Computed values

Ir(hfac)(CO)2* → Ir(CF3C(O)CC(CF3)O)(CO)2* + H* on Ir(111) with 5.6 CO nm⁻² preadsorbed, 1.61 nm² cell, hfac: hexafluoroacetylacetonate / rev-vdW-DF2 / dTS(C-H), breaking bond 1.45 Å / transition-state imaginary-mode wavenumber with immobile slab atoms, sign dropped 666 1/cm / net charge on the adsorbate at the saddle point (Bader partitioning) -0.46 e / ZPE(TS) − ZPE(reactant state) -0.17 eV